First-principles data

formula & symmetry & case & method & remark & result \\
\hline
MoFeIr2B2 & Pmn21 & - & PBEsol & - & largest Ir–ligand distance in the first coordination shell 2.275 Å \\
manganese iridium rhodium silicide (Mn4Ir3RhSi4) & Pm & ε_[010] = -2.4%, uniaxial & PBE & - & largest Ir–ligand distance in the first coordination shell 2.450 Å; mean ε_trans 0.951 % \\
IrPtGe2 & Pmn21 & +0.8% biaxial strain in the (001) plane & r2SCAN & - & largest Ir–ligand distance in the first coordination shell 3.104 Å; strain along the (001) plane normal -0.797 % \\
IrMoO5 & Amm2 & +1.6% biaxial strain in the (001) plane & PBEsol & - & largest Ir–ligand distance in the first coordination shell 2.045 Å; strain along the (001) plane normal -0.634 % \\
tungsten iridium oxide (WIrO4) & Cmmm & - & LDA & - & largest Ir–ligand distance in the first coordination shell 1.997 Å \\
hafnium iridium rhodium arsenide (HfIr3Rh3As4) & Amm2 & +2% (100) biaxial strain, out-of-plane dimension fixed & PBE & doubtful & largest Ir–ligand distance in the first coordination shell 2.985 Å \\
lanthanum iridium gallium antimonide (La2Ir2Ga3Sb3) & Cm & (001) biaxial strain, ε = -1% & PBE & - & largest Ir–ligand distance in the first coordination shell 2.638 Å; strain along the (001) plane normal 1.073 % \\
Ir3Pt & Cmmm & - & PBE & - & largest Ir–ligand distance in the first coordination shell 2.764 Å \\
W2IrPt & Pmm2 & +2% uniaxial strain along [010] & r2SCAN & - & largest Ir–ligand distance in the first coordination shell 2.821 Å; mean ε_trans -0.463 % \\
strontium yttrium iridium carbide (SrYIr4C4) & F222 & at 6 GPa & PBEsol & - & largest Ir–ligand distance in the first coordination shell 2.174 Å; volume change -2.664 % \\